{"compound": "CoCuO4", "space_group": "I41md", "system": "at 12 GPa", "method": "MS0", "mean density of states in a window of roughly ±0.4 eV centred on EF [states/eV per atom]": 0.431, "DOS spin polarization near EF [%]": -38.32, "largest local magnetic moment (spin contribution) [Bohr magnetons]": 0.669}
{"compound": "Ti₄CN", "space_group": "I-4m2", "method": "N12", "V/N [A^3/atom]": 12.5}
{"compound": "Cs2PbClI3", "space_group": "Immm", "method": "rSCAN", "hole effective mass (harmonic mean over directions) [m₀]": 0.331}
{"compound": "LaY2Co4Ga2", "space_group": "C2/m", "system": "+1.5% uniaxial strain along [001]", "method": "GGA-PBEsol", "mean density of states in a window of roughly ±0.2 eV centred on EF [states/eV per atom]": 0.912, "DOS spin polarization near EF [%]": -9.83, "largest local magnetic moment (spin contribution) [Bohr magnetons]": 0.460, "E_strain [meV atom⁻¹]": 0.864, "uniaxial normal stress (compression negative) [GPa]": 1.105}